DFT results

formula; symmetry; method; result
BaCuCmSe3; Cmcm; r2SCAN+rVV10; "hole mass (along a) 0.58 m_e; hole mass (along c) 1.4 m_e; hole mass (along b) 1.5 m_e"
RbCaRhCl6; P312; r2SCAN+rVV10; "hole mass (in the ab plane) 13 m_e; hole mass (along c) 11 m_e"
C14H11Cl2N; P21; r2SCAN+rVV10; hole mass (along b) 1.7 m_e
cesium manganese gold sulfide (Cs2MnAuS4); Amm2; r2SCAN+rVV10; "hole mass (along a) 2.3 m_e; hole mass (along b) 2.8 m_e"
rubidium aluminium tungstate (RbAlW2O8); P-3m1; r2SCAN; "hole mass (in the ab plane) 2.6 m_e; hole mass (along c) 4.6 m_e"
LiY5Mo2O12; Cm; r2SCAN+U; hole mass (at 19° from a) 38 m_e
HgCrIO6; P312; r2SCAN; "hole mass (in the ab plane) 4.7 m_e; hole mass (along c) 10 m_e"
calcium silver scandium selenide (CaAgScSe3); Cmcm; r2SCAN; "hole mass (along c) 0.37 m_e; hole mass (along a) 0.98 m_e; hole mass (along b) 2.3 m_e"
sodium thallium yttrium fluoride (NaTl2YF6); C2/m; r2SCAN; "hole mass (along b) 2.1 m_e; hole mass (at 13° from [10−1]) 2.3 m_e; hole mass (at 22° from [101]) 2.8 m_e"
CaMg4V3O12; Cc; r2SCAN+U; "hole mass (at 2° from the normal to the bc plane) 32 m_e; hole mass (along b) 48 m_e"
C15H16ClN3O4; P-1; r2SCAN+rVV10; "hole mass (at 11° from [1−10]) 4.5 m_e; hole mass (at 20° from c) 18 m_e; hole mass (at 11° from [11−1]) 39 m_e"
BrS2Ta; Cmcm; r2SCAN+rVV10; "hole mass (along c) 0.19 m_e; hole mass (along b) 0.79 m_e; hole mass (along a) 2.4 m_e"
thallium iridium chloride (TlIrCl6); C2; r2SCAN+rVV10; "hole mass (at 4° from a) 0.95 m_e; hole mass (at 4° from the normal to the ab plane) 1.9 m_e; hole mass (along b) 21 m_e"
potassium lithium yttrium fluoride (KLiYF5); P21/c; r2SCAN; "hole mass (along [10−1]) 2.7 m_e; hole mass (at 2° from [101]) 33 m_e"
K2Ac2NpS6; C2/m; r2SCAN+rVV10; "hole mass (along b) 3.0 m_e; hole mass (at 2° from a) 5.7 m_e; hole mass (at 2° from the normal to the ab plane) 37 m_e"
olivine lithium manganese arsenate; -; r2SCAN+U; "hole mass (along b) 7.9 m_e; hole mass (along c) 20 m_e; hole mass (along a) 21 m_e"
sodium niobium oxide (NaNb13O33); C2/m; r2SCAN; hole mass (along b) 2.5 m_e
K3Al4(PO4)2F9; P21/m; r2SCAN; hole mass (along b) 12 m_e
Ba2BrP7; P21/m; r2SCAN+rVV10; "hole mass (along b) 0.24 m_e; hole mass (at 4° from a) 3.3 m_e; hole mass (at 4° from the normal to the ab plane) 28 m_e"
cesium copper aluminum fluoride (CsCuAlF6); Pnma; r2SCAN; "hole mass (along c) 6.4 m_e; hole mass (along b) 13 m_e"
cadmium uranium titanium oxide (CdUTiO6); P-31c; r2SCAN; "hole mass (in the ab plane) 1.2 m_e; hole mass (along c) 6.3 m_e"
SrCr2(SeO3)4; P2/m; r2SCAN+U; "hole mass (along b) 6.1 m_e; hole mass (at 7° from [101]) 25 m_e; hole mass (at 7° from [10−1]) 48 m_e"
P2S6V; P1; r2SCAN+rVV10; "hole mass (at 18° from a) 1.5 m_e; hole mass (at 11° from [1−1−1]) 2.6 m_e; hole mass (at 27° from the normal to the ac plane) 7.4 m_e"
cesium strontium plutonium chloride (CsSr2PuCl8); Pmmm; r2SCAN+rVV10; hole mass (along a) 4.1 m_e